Computed values

[PET-OMAD-S (machine-learned potential)] In5Te2SeS2 in R-3m: lowest optical phonon at the zone centre (negative if imaginary) = 36.65 cm⁻¹
[r2SCAN+SOC] MgRu2Ge2 in I4/mmm, (100) surface, 6.3 Å film: density of states within about 0.2 eV of the Fermi level = 0.477 states/eV per atom
[r²SCAN] SnCoGe in F-43m, no. 216, (110) facet, 14.5 Å film: surface energy = 1.03 J/m2
[PET-OMat-S (machine-learned potential)] MgAg2Cu in I-4m2, no. 119, (100) facet, 9.8 Å film: surface energy = 0.95 J/m2
[HSE06] TiS3 in P21/m, no. 11, Ni replacing S (Ni_S) (site 2 of 3), 16.7% Ni: calculated gap between filled and empty levels = 0.154 eV
[mTASK] YBiO4 in P2/c, no. 13, (001) facet, 8.2 Å film: electron affinity = 5.03 eV
[PBEsol] antiferrodistortive SrTiO3, Ce replacing Sr (Ce_Sr), 1 in 8: substitution energy = -0.43 eV
[HSE06] Au3Sb2, (0001)-oriented film, about 8 Å thick, with Pt for the outermost Au: work function = 4.63 eV